Crystal & System & Functional & Remark & Shift of the top interface's electron barrier from the stoichiometric interface's [eV] \\
\hline
polar orthorhombic Hf0.5Zr0.5O2(111) thin film (space group Pca2_1) with iridium (111) top and bottom electrodes shorted together & 6 cation planes thick, ordered alloy, fcc Ir strained to fit the film, abrupt single-domain model, polarization counted from cubic fluorite, with 1/2 N added for each outermost cation at its top interface, polarized away from the top interface & RPBE on r2SCAN+rVV10 geometries & not checked against measurements & 0.63 \\
slab of Pca2_1 Hf0.5Zr0.5O2(001) in contact on both sides with the Si face of short-circuited CoSi2(001) electrodes & 8 cation planes thick, ordered alloy, fluorite-type CoSi2 strained to fit the film, abrupt single-domain model, polarization counted from cubic fluorite, with 1/2 N added for each outermost cation at its top interface, polarized toward the top interface & LDA on r2SCAN+rVV10 geometries & not checked against measurements; the electrode is strained by up to 5.1% & -0.48 \\